{"compound": "free-standing (112) slab of tetragonal (P42/nmc) ZrO2 with 8 cation layers", "system": "hkl relative to a 3.6 Å × 3.6 Å × 5.2 Å cell, unpassivated", "method": "r2SCAN+rVV10", "remark": "not checked against measurements; it may have no barrier to the lower form; only metastable", "spacing between cation layers 1 and 2 (counted from the surface, mean of both faces) [Å]": 1.407, "spacing between cation layers 2 and 3 (counted from the surface, mean of both faces) [Å]": 2.054, "spacing between cation layers 3 and 4 (counted from the surface, mean of both faces) [Å]": 1.691, "spacing between cation layers 4 and 5 (counted from the surface, mean of both faces) [Å]": 1.903}
{"compound": "diamond cubic Si", "space_group": "Fd-3m", "system": "Ga on Si's site next to a vacancy of Si, charge -1, spin 1, about C3v symmetry", "method": "PBEsol on HSE06 geometries", "net spin on all the Ga atoms [electrons]": 0.01, "net spin on all the Si atoms [electrons]": 1.99}